HSE06-D3(BJ)//r2SCAN+rVV10 predicts that the reaction O-H* + Ta(OMe)5 → O-Ta(OMe)4* + MeOH (first ligand exchange) on (101) face of α-cristobalite (SiO2) bearing 4.9 single silanols (≡Si–OH) per square nanometre (1.63 nm² supercell) (remark: r2SCAN+rVV10 missed its lab check on barriers) has an activation barrier (from the adsorbed state) of 0.04 eV, a transition-state energy (relative to the separated reactants) of -1.37 eV, a reverse barrier (from the adsorbed products) of 0.55 eV and an overall barrier (largest rise from any state to a later one, desorption included) of 0.91 eV.